Calculated properties

Rb3SnSb3 (Cm)
functional: hybrid DFT (HSE06)
calculated band-gap energy: 0.16 eV

Ag$_8$InGa$_2$ (C2/m)
functional: DFT (r2SCAN)
450 nm reflectance: 69 %
550 nm reflectance: 76 %
633 nm reflectance: 77 %
650 nm reflectance: 78 %

WPt$_{12}$Zn$_3$ (P4/mmm)
functional: DFT (r2SCAN)
450 nm reflectance: 61 %
550 nm reflectance: 64 %
633 nm reflectance: 67 %
650 nm reflectance: 68 %

V$_3$Co$_4$Ga (P4/mmm)
functional: DFT (r2SCAN)
slope of ln(magnetic moment) vs. ln(volume): 0.58
incompressibility K: 207 GPa

LiEuPSe$_4$ (Ama2)
functional: r²SCAN+rVV10
convex hull distance ΔE$_{hull}$: 70 meV/atom
cohesive energy (E$_{coh}$): 3.67 eV atom⁻¹
mass per unit volume: 4.77 g/cm³

HfZnAl (P$\bar{6}$m2)
functional: DFT (r2SCAN)
DOS at E$_F$ with SOC: 0.30 per eV per atom
E$_{coh}$ (SOC): 4.11 eV atom⁻¹

Sr2Pd12Sb7 (P-3)
functional: DFT (r2SCAN)
mean Sr Bader volume: 18.8 Å3
mean Pd Bader volume: 19.4 Å3
mean Sb Bader volume: 21.5 Å3

Ca$_3$Cd$_2$In (Cmmm)
functional: DFT (r2SCAN)
hyperbolic bandwidth: 0.00 eV
interband ε$_2$ averaged over 800–2500 nm: 12